Computed values

At the r²SCAN level, an As atom occupying an O lattice site (As_O) (site 2 of 2) in Nb4O5 (P42/nmc) (1/20 substitution) shows a lattice constant a of 6.702 Å, a lattice constant c of 4.900 Å, a mean distance from the doped site to its 4 nearest neighbours of 2.462 Å and a change in volume per atom of 3.015 %.
According to HSE, the (010) surface of Cd3Hg2Se2Te3 (Cm) (9.0 Å film) has a theoretical band gap of 1.7 eV.